Computed values

the RhAl(110) slab with one S atom substituted at the Al site 4.3 Å below its Al/Rh-terminated surface was studied in rev-vdW-DF2, where its height of the sulfur atom over the uppermost atoms of the pristine surface equals -4.06 Å, its off-site displacement of S equals 0.25 Å, its nearest S–Rh separation equals 2.32 Å, its QTAIM charge of S equals -0.33 e and its maximum host-atom displacement equals 0.08 Å.

S absorbed interstitially just under the (111) surface of Al (2.0 S nm⁻², minimum-energy site for 2.15 Å ≤ depth ≤ 4.3 Å) was studied in rev-vdW-DF2 (remark: a host atom moved far off its site), where its height of the sulfur atom over the uppermost atoms of the pristine surface equals -2.57 Å, its nearest S–Al separation equals 2.34 Å and its QTAIM charge of S equals -1.74 e.

S in place of one Ni atom 0.7 Å below the Ni-terminated δ-Ni2Si(100) surface (axes b < a < c, S relaxes off the site) was studied in rev-vdW-DF2 (remark: run without spin, though it may be magnetic; metastable, as the impurity lies lower away from the site), where its height of the sulfur atom over the uppermost atoms of the pristine surface equals 0.43 Å, its off-site displacement of S equals 2.07 Å, its nearest S–Si separation equals 2.18 Å, its nearest S–Ni separation equals 2.26 Å, its QTAIM charge of S equals -0.83 e and its maximum host-atom displacement equals 0.36 Å.

Within rev-vdW-DF2, Al-terminated θ-CuAl2(001) with one Cu atom 3.5 Å below the surface replaced by S (S displaced from the lattice site after relaxation) (remark: a host atom moved far off its site) is found to have a height of the sulfur atom over the uppermost atoms of the pristine surface of -2.00 Å, an off-site displacement of S of 1.47 Å, a nearest S–Cu separation of 2.46 Å, a nearest S–Al separation of 2.47 Å, a QTAIM charge of S of -1.59 e and a maximum host-atom displacement of 1.44 Å.

Within rev-vdW-DF2, one S atom filling a single Ni vacancy 0.2 Å beneath the Al/Ni-terminated (110) facet of NiAl (S displaced from the lattice site after relaxation) is found to have a height of the sulfur atom over the uppermost atoms of the pristine surface of 1.25 Å, an off-site displacement of S of 1.93 Å, a nearest S–Ni separation of 2.25 Å, a nearest S–Al separation of 2.38 Å, a QTAIM charge of S of -1.20 e and a maximum host-atom displacement of 0.17 Å.

Within rev-vdW-DF2, one S atom replacing one Al atom 5.4 Å under the Al-terminated (110) face of Al3Ti (remark: not fully relaxed) is found to have a height of the sulfur atom over the uppermost atoms of the pristine surface of -5.35 Å, an off-site displacement of S of 0.00 Å, a nearest S–Al separation of 2.73 Å, a nearest S–Ti separation of 2.75 Å, a QTAIM charge of S of -1.41 e and a maximum host-atom displacement of 0.14 Å.

S_Cu in Cu(100) (site depth 3.6 Å) was studied in rev-vdW-DF2, where its height of the sulfur atom over the uppermost atoms of the pristine surface equals -3.67 Å, its off-site displacement of S equals 0.11 Å, its nearest S–Cu separation equals 2.49 Å, its QTAIM charge of S equals -0.62 e and its maximum host-atom displacement equals 0.08 Å.

Within rev-vdW-DF2, S_Ta in TaSi2(10-12) (Si-terminated, site depth 4.2 Å) (S displaced from the lattice site after relaxation) is found to have a height of the sulfur atom over the uppermost atoms of the pristine surface of -3.25 Å, an off-site displacement of S of 1.05 Å, a nearest S–Si separation of 2.22 Å, a nearest S–Ta separation of 2.62 Å, a QTAIM charge of S of -1.19 e and a maximum host-atom displacement of 0.61 Å.

S in place of one Si atom 2.5 Å below the Si-terminated tetragonal WSi2(112) surface was studied in rev-vdW-DF2, where its height of the sulfur atom over the uppermost atoms of the pristine surface equals -2.52 Å, its off-site displacement of S equals 0.05 Å, its nearest S–W separation equals 2.53 Å, its nearest S–Si separation equals 2.63 Å, its QTAIM charge of S equals -0.83 e and its maximum host-atom displacement equals 0.19 Å.

Within rev-vdW-DF2, substitutional S at a lattice site 4.5 Å below the stepped Rh(211) surface (remark: run without spin, though it may be magnetic) is found to have a height of the sulfur atom over the uppermost atoms of the pristine surface of -5.03 Å, an off-site displacement of S of 0.51 Å, a nearest S–Rh separation of 2.32 Å, a QTAIM charge of S of -0.25 e and a maximum host-atom displacement of 0.07 Å.

S_Ni in FM Ni(111) (site depth 2.0 Å) was studied in rev-vdW-DF2, where its height of the sulfur atom over the uppermost atoms of the pristine surface equals -1.65 Å, its off-site displacement of S equals 0.41 Å, its nearest S–Ni separation equals 2.21 Å, its QTAIM charge of S equals -0.45 e, its change in the slab's magnetic moment equals -2.2 μB and its maximum host-atom displacement equals 0.12 Å.

Within rev-vdW-DF2, sulfur interstitial in the subsurface region of tetragonal MoSi2(112) (Si-terminated) (1.2 S nm⁻², minimum-energy site for 2.15 Å ≤ depth ≤ 4.3 Å) (remark: metastable, as a structure with a displaced host atom lies over 1 eV lower) is found to have a height of the sulfur atom over the uppermost atoms of the pristine surface of -4.02 Å, a nearest S–Si separation of 2.14 Å, a nearest S–Mo separation of 2.22 Å and a QTAIM charge of S of -1.55 e.

one S atom replacing one Al atom 5.3 Å under the Al-terminated (110) face of Al3Ta was studied in rev-vdW-DF2, where its height of the sulfur atom over the uppermost atoms of the pristine surface equals -5.32 Å, its off-site displacement of S equals 0.01 Å, its nearest S–Al separation equals 2.74 Å, its nearest S–Ta separation equals 2.79 Å, its QTAIM charge of S equals -1.24 e and its maximum host-atom displacement equals 0.09 Å.

one sulfur atom replacing silicon 2.1 Å into CsCl-type RuSi from the (110) facet terminated by ruthenium and silicon was studied in rev-vdW-DF2, where its height of the sulfur atom over the uppermost atoms of the pristine surface equals -1.88 Å, its off-site displacement of S equals 0.22 Å, its nearest S–Ru separation equals 2.27 Å, its QTAIM charge of S equals -0.33 e and its maximum host-atom displacement equals 0.14 Å.